DFT results

RPBE//r²SCAN+rVV10 run on Ge(111) terminated with one H per outermost Ge atom, etch step (*Ge)3Ge(CH3) + HCl(g) → (*Ge)2GeCl(CH3) + *GeH (HCl breaking the Ge-Ge back bond), surface unit cell of 1.25 nm² (remark: not checked against measurements) finished: adsorption energy before reaction (negative if bound) = 0.04 eV, reaction energy (from the separated reactants to the product) = 1.02 eV
HSE06-D3(BJ)//r²SCAN+rVV10 run on GaF3(01-12) slab at its fivefold-coordinated site, ligand transfer F* + Al(C2H5)3 → C2H5* + AlF(C2H5)2, which hands C2H5 to a top Ga atom (originally bonded to 5 F), surface unit cell of 2.01 nm² (remark: not checked against measurements) finished: adsorption energy before reaction (negative if bound) = -2.65 eV, reaction energy (from the separated reactants to the separated products) = -0.62 eV, reaction energy (from the separated reactants to the adsorbed products, before desorption) = -2.54 eV, desorption energy of the gaseous product = 1.92 eV, reaction energy (from the separated reactants to the separated products, in the surface's lowest form found) = -0.75 eV
rev-vdW-DF2//r²SCAN+rVV10 run on InP (110) surface, otherwise clean, reaction AsH2C(CH3)3(g) + CH3* → AsHC(CH3)3* + CH4(g) (exchange with a surface group; the molecule's H atom bonds to the surface group's C atom, and the rest of the molecule stays on the surface) at a surface In atom, with an H-terminated P neighbour, 1.47 nm² supercell (remark: not checked against measurements) finished: adsorption energy before reaction (negative if bound) = -0.90 eV, reaction energy (from the separated reactants to the separated products) = -1.10 eV, reaction energy (from the separated reactants to the adsorbed products, before desorption) = -1.28 eV, desorption energy of the gaseous product = 0.18 eV
HSE06-D3(BJ)//r²SCAN+rVV10 run on SiC (4H polytype, (000-1) surface, each top C singly H-terminated), etch step (*Si)3CH + H2O(g) → (*Si)2CH2 + *Si(OH) (H2O breaking the C-Si back bond), 0.98 nm² supercell (remark: not checked against measurements; on the hexagonally stacked one of this polytype's two terraces) finished: adsorption energy before reaction (negative if bound) = -0.16 eV
RPBE//r²SCAN+rVV10 run on Si(111)-(2×2) with adatoms, clean, reaction SiCl4(g) → SiCl3* + Cl* (dissociative adsorption; SiCl3 goes to the Si rest atom and Cl to the Si adatom) at an adatom and the nearest rest atom (bare Si and bare Si), 1.54 nm² surface cell (remark: not checked against measurements) finished: adsorption energy before reaction (negative if bound) = 0.24 eV, reaction energy (from the separated reactants to the product) = -1.38 eV
r²SCAN+rVV10 run on clean Pt(111), reaction SiCl4 → SiCl3* + Cl* (dissociative adsorption), surface cell area 1.07 nm² (remark: not checked against measurements; its electronic state is in doubt) finished: adsorption energy before reaction (negative if bound) = -0.67 eV, reaction energy (from the separated reactants to the product) = -1.69 eV, reaction energy (from the separated reactants to the product, at the best site found) = -1.83 eV
RPBE//r²SCAN+rVV10 run on clean β2(2×4) reconstruction of GaAs(001), reaction Zn(C2H5)2(g) → ZnC2H5* + C2H5* (dissociative adsorption) at the two atoms of one dimer (bare As and bare As), top dimer, 2.55 nm² surface cell (remark: not checked against measurements) finished: adsorption energy before reaction (negative if bound) = 0.48 eV, reaction energy (from the separated reactants to the product) = 0.06 eV
HSE06-D3(BJ)//r²SCAN+rVV10 run on hydroxylated α-Al2O3(0001), with 15.3 bridging OH per nm², reaction O-H* + BMe3 → O-BMe2* + CH4 (first ligand exchange), 1.37 nm² cell (remark: not checked against measurements) finished: adsorption energy before reaction (negative if bound) = -0.55 eV, reaction energy (from the separated reactants to the separated products) = -1.29 eV, reaction energy (from the separated reactants to the adsorbed products, before desorption) = -1.50 eV, desorption energy of the gaseous product = 0.21 eV